LaRhAs (space group I41md) / HSE06 (remark: without LO-TO splitting) / ω_max(Γ) 246 cm-1
epsilon-FeSi (space group P213), +1% biaxial strain in the (001) plane / r2SCAN / theoretical density 6.436 g/cc / mean nearest-neighbour distance 2.264 Å / shortest Fe–neighbor distance in the first coordination shell 2.264 Å / longest center-to-vertex distance in the Fe coordination polyhedron 2.721 Å / out-of-plane strain ε_⊥ for the (001) orientation -0.624 % [lab value: unstrained FeSi (cubic, P213): density = 6.1 g/cm³ (298 K)]